hafnium oxide (HfO2) (No. 14), (001) slab, baddeleyite structure, axes a < b < c, β = 100°, 15.6 Å slab, cut between atomic planes 0.21 Å apart, with O outermost on both sides, reconstructed in a cell of 5.11 × 10.36 Å, on one of the slab's two faces, for the outermost O atom by r²SCAN => q_Bader -1.21 e, minimum O-Hf distance 1.93 Å
silicon (Si) (No. 227), (311) slab, 18.0 Å thick slab, stepped cut, 7.69 × 13.33 Å surface cell, γ = 73°, Si atom 0.47 Å below the topmost atom on one of the two faces by r²SCAN => q_Bader -0.35 e, shortest Si-Si interatomic distance 2.274 Å
nickel monoaluminide (NiAl) (No. 221), (111) slab, 16.5 Å slab with stepped termination, surface cell a = 4.05 Å, b = 7.01 Å, outermost Ni site by r²SCAN => q_Bader -1.36 e, minimum Ni-Al distance 2.247 Å
MgO (Fm-3m), (311) surface, 16.4 Å slab, with a stepped cut in a cell of 5.14 × 5.93 Å at 107°, for the O atom 0.46 Å below the outermost atom by r²SCAN (remark: may depend on the slab's thickness) => q_Bader -1.64 e, minimum O-Mg distance 1.864 Å
rhodium aluminide (RhAl) (No. 221), (100) slab, 17.9 Å slab with stepped termination, surface cell a = 4.21 Å, b = 4.21 Å, outermost Al site by r²SCAN (remark: r2SCAN probably overstates the clean faces' magnetism) => q_Bader 1.42 e, minimum Al-Rh distance 2.463 Å
ruthenium monosilicide (RuSi) (No. 221), (100) slab, 17.5 Å slab with stepped termination, surface cell a = 4.12 Å, b = 4.12 Å, outermost Si site by r²SCAN (remark: r2SCAN probably overstates the clean faces' magnetism) => q_Bader 0.61 e, minimum Si-Ru distance 2.376 Å
tantalum carbide (TaC) (No. 225), (111) slab, 15.5 Å thick slab, stepped cut, 6.31 × 6.31 Å surface cell, γ = 60°, C atom 2.31 Å below the topmost atom on one of the two faces by r²SCAN => q_Bader -1.72 e, minimum C-Ta distance 2.078 Å
niobium carbide (NbC) (No. 225), (111) slab, 15.5 Å thick slab, stepped cut, 6.34 × 6.34 Å surface cell, γ = 60°, Nb atom 2.11 Å below the topmost atom on one of the two faces by r²SCAN => q_Bader 1.91 e, minimum Nb-C distance 2.249 Å